Computed values

- Σ13(320)[001] symmetric tilt GB in fcc Rh: r²SCAN (remark: this method missed its lab check) grain boundary energy per unit area 1.545 J/m2, ΔV/A 0.32 angstrom
- asymmetric 48.6° grain boundary (2 -5 0)/(-14 -1 8) (Σ87) in CsCl-type NiAl: RPBE (remark: not checked against measurements) grain boundary energy per unit area 1.18 J/m2
- the Σ17 (334)[1-10] symmetric tilt grain boundary in fcc Ir: RPBE (remark: the same calculation in r2SCAN missed its lab check) grain boundary energy per unit area 1.298 J/m2
- the Σ11 (113)[1-10] symmetric tilt grain boundary in rock-salt TiN: RPBE (remark: not checked against measurements) grain boundary energy per unit area 2.146 J/m2
- hcp Ru (10-11)[1-210] symmetric tilt grain boundary: PBEsol (remark: the same calculation in r2SCAN missed its lab check) grain boundary energy per unit area 0.620 J/m2
- the (30-31) twin boundary in WC-type WC: r²SCAN (remark: not checked against measurements) grain boundary energy per unit area 3.394 J/m2, ΔV/A 0.23 angstrom
- Σ13(510)[001] symmetric tilt GB in fcc Cu: r²SCAN (remark: this method missed its lab check) grain boundary energy per unit area 0.942 J/m2, ΔV/A 0.22 angstrom
- Σ19 (32-50) twin boundary in WC-type TaN: RPBE (remark: not checked against measurements; a lower structure may exist) grain boundary energy per unit area 1.833 J/m2